Task: estimate the PBEsol on HSE06 geometries result for the scandium–silicon complex (Sc<sub>Hf</sub>–Si<sub>Hf</sub>) in monoclinic hafnia (P2<sub>1</sub>/c, no. 14) (charge 0, spin 1/2, about C1 symmetry, nucleus: Sc with 6 O at 2.05 to 2.27 Å, part of the defect, 3.04 Å from the atom with the most spin) (remark: a lower, rearranged state exists).
Answer: spin density integrated over the atom's Voronoi cell 0.003 electrons

Q: What does DD-PBE0 on HSE06 geometries give for the silicon–vacancy complex (Si<sub>As</sub>–V<sub>Ga</sub>) in cubic gallium(III) arsenide (charge -1, spin 1/2, about Cs symmetry, nucleus: Ga with 4 As at 2.45 to 2.47 Å, 2.46 Å from the atom with the most spin, mean of 2 alike) (remark: this charge is never the stable one)?
A: The spin density integrated over the atom's Voronoi cell is 0.021 electrons.

Task: estimate the HSE result for substitutional osmium on the gallium site in hexagonal gallium(III) nitride (charge 0, spin 1/2, about Cs symmetry, nucleus: Ga with 4 N at 1.93 to 1.95 Å, 3.13 Å from the atom with the most spin, mean of 2 alike).
Answer: spin density integrated over the atom's Voronoi cell 0.012 electrons, s-orbital spin population in the atom's PAW sphere -0.002 electrons, atomic p spin population ρ<sub>p</sub> (PAW sphere) -0.001 electrons and d-projected spin magnetization within the atom's PAW sphere 0.004 electrons

Q: What does PBEsol on HSE06 geometries give for the lithium–hydrogen complex (Li<sub>Ga</sub>–H<sub>i</sub>) in beta-gallium(III) oxide (charge 0, spin 1/2, on the Ga site with 4 O at a mean 1.84 Å, about C1 symmetry, nucleus: Ga with 6 O at 1.92 to 2.08 Å, 2.0 Å from the atom with the most spin)?
A: The spin density integrated over the atom's Voronoi cell is -0.005 electrons.

Task: estimate the PBEsol on HSE06 geometries result for O on P's site next to a vacancy of Ga in zinc-blende GaP (F-43m) (charge -1, spin 1/2, about C1 symmetry, nucleus: P with 4 Ga at 2.36 to 2.41 Å, 7.44 Å from the atom with the most spin).
Answer: spin density integrated over the atom's Voronoi cell 0.035 electrons

Task: estimate the DD-PBE0 on HSE06 geometries result for substitutional beryllium on the carbon site in 4H-silicon carbide (4H polytype, charge -1, spin 1/2, on the quasi-cubic site of C, about Cs symmetry, nucleus: Si with 4 C at 1.86 to 1.90 Å, 4.81 Å from the atom with the most spin, mean of 2 alike).
Answer: spin density integrated over the atom's Voronoi cell 0.006 electrons

Task: estimate the HSE result for Mo on Ti's site in tetragonal SrTiO3 (I4/mcm) (charge +1, spin 1/2, about C1 symmetry, nucleus: Mo with 6 O at 1.86 to 2.02 Å, part of the defect and with the most spin) (remark: some of the distortion may be the host's own).
Answer: spin density integrated over the atom's Voronoi cell 0.706 electrons, s-orbital spin population in the atom's PAW sphere 0.003 electrons, d-projected spin magnetization within the atom's PAW sphere 0.671 electrons and f-electron spin density integrated over the atomic PAW sphere 0.001 electrons

Task: estimate the r2SCAN on HSE06 geometries result for substitutional cobalt on the tin site in rutile stannic oxide (P4<sub>2</sub>/mnm, no. 136) (charge +1, spin 1, about C2v symmetry, nucleus: Co with 6 O at 1.81 to 1.99 Å, part of the defect and with the most spin) (remark: the ground state is unsure).
Answer: spin density integrated over the atom's Voronoi cell 0.784 electrons

Q: What does PBEsol on HSE06 geometries give for F on O's site next to a vacancy of O in ZrSiO4 (I41/amd) (charge 0, spin 1/2, about Cs symmetry, nucleus: Si with 2 O at 1.68 Å, with the most spin) (remark: this charge is never the stable one)?
A: The spin density integrated over the atom's Voronoi cell is 0.323 electrons.

Q: What does HSE give for N on O's site next to Y on La's site in hexagonal La2O3 (P-3m1) (charge 0, spin 1/2, on the O site with 6 La at a mean 2.73 Å, about Cs symmetry, nucleus: La with 6 O at 2.36 to 2.72 Å and 1 N at 2.71 Å, 2.71 Å from the atom with the most spin, mean of 2 alike)?
A: The spin density integrated over the atom's Voronoi cell is 0.011 electrons, the s-orbital spin population in the atom's PAW sphere is 0.001 electrons, the atomic p spin population ρ<sub>p</sub> (PAW sphere) is 0.005 electrons, the d-projected spin magnetization within the atom's PAW sphere is 0.001 electrons and the f-electron spin density integrated over the atomic PAW sphere is 0.002 electrons.

Task: estimate the PBEsol on HSE06 geometries result for Sb on Hf's site in HfSiO4 (I41/amd) (charge 0, spin 1/2, about D2d symmetry, nucleus: Si with 4 O at 1.62 to 1.63 Å, 3.63 Å from the atom with the most spin, mean of 4 alike) (remark: this charge is never the stable one).
Answer: spin density integrated over the atom's Voronoi cell 0.005 electrons

Q: What does DD-PBE0 on HSE06 geometries give for Y on Al's site next to Y on Al's site in α-Al2O3 (R-3c) (charge +1, spin 1/2, about C1 symmetry, nucleus: Y with 9 O at 2.03 to 2.88 Å, part of the defect, 2.51 Å from the atom with the most spin)?
A: The spin density integrated over the atom's Voronoi cell is -0.005 electrons.